Calculated properties

Compound	Case	Functional	Remark	Segregation energy relative to the same defect in bulk CoSi2 (negative = favourable) [eV]
diffusion of the Si self-interstitial along the coincidence interface of Si-terminated CoSi2(111) with two sheets of graphene	matched at 3:7 surface cells, rotated by 10.9°, graphene strained by 0.1% and 0.1%	r2SCAN+rVV10	the same calculation in r2SCAN missed its lab check; an idealized interface; the defect's lowest form includes an antisite, and might come apart	-1.53
diffusion of the interstitial O along the coincidence interface of Si-terminated CoSi2(111) with Ru(0001)	7:13 surface unit cells, twist angle 5.2°, in-plane strain in Ru of 2% and 2%	DFT (r2SCAN)	this method missed its lab check; an idealized interface	-0.72